Computed values

* layered hexagonal AlN co-doped with 8.33 cat% Ga and 8.33 cat% Y, held flat, unstressed, disorder represented by a single Al40Ga4Y4N48 quasirandom cell: r²SCAN (remark: not checked against measurements) energy relative to the wurtzite phase 256.1 meV per formula unit
* amorphous InGaZnO4 with 6.9 OH/nm², band of the scissor of SiH2 bonded to two O (one mode per cell) at the reacting site after the step O-SiH2(NHtBu)* + H2O → O-SiH2(OH)* + tBuNH2 (earlier: SiH2(NHtBu)2 binds at O-H and loses NHtBu as tBuNH2), simulation cell of 1.2 nm²: rev-vdW-DF2 (remark: not checked against measurements; one small patch, and a learned potential made the glass; the product may have lower forms) infrared intensity (per cell, field normal to the surface) 6.6 km/mol
* clean Al(110) surface after addition of 1.1 O/nm², recoil ejection of O from the surface, primary knock-on atom O in the topmost position, 3 O–Al bonds to the slab, directed along the normal toward vacuum, 0.90 nm² cell, 0 K: r²SCAN (remark: this method missed its lab check on differences between elements' cohesive energies) frozen-atom removal energy (to take neutral O far away with every atom frozen) 7.09 eV
* amorphous In-Ga oxide (In:Ga = 1:1), In atom (bonded to 5 O; 3.27 Å from the defect) at interstitial H (charge -1; as H on metal; nearest metals Ga at 1.5 Å, Ga at 1.7 Å, Ga at 2.9 Å, In at 3.0 Å and In at 3.3 Å): LAK on r²SCAN geometries (remark: such values missed their lab check, which had only other elements; a learned potential made the glass; usually not the lowest form at this charge; the sign means little, as η is near 1) quadrupole coupling C_Q of ¹¹⁵In -196 MHz